{"compound": "diamond (carbon)", "system": "As-C pair (As_{C}–Cᵢ), charge +2, C1 but nearly Cs symmetry", "method": "HSE06 at r2SCAN's lattice", "bond length C-C (the shortest at the defect) [Å]": 1.301}
{"compound": "4H-silicon carbide", "system": "Mg-C pair (Mg_{Si}–Cᵢ), 4H polytype, charge +1, Cs symmetry", "method": "RPBE at r2SCAN's lattice", "bond length C-C (the shortest at the defect) [Å]": 1.520, "mean distance from Mg to 2 C neighbours (for the defect's Mg) [Å]": 1.908}
{"compound": "hexagonal boron nitride", "system": "C-C pair (CB–CN), at the measured lattice, charge -1, C2v symmetry", "method": "DFT-r2SCAN", "bond length C-C (at the defect) [Å]": 1.404, "net spin moment [μB]": 1}